DFT results

[r2SCAN] BaPd2As2 in P4/mmm, K substituting for Ba, 16.7% K: average DOS within approximately ±0.4 eV of the Fermi level = 0.536 states/eV per atom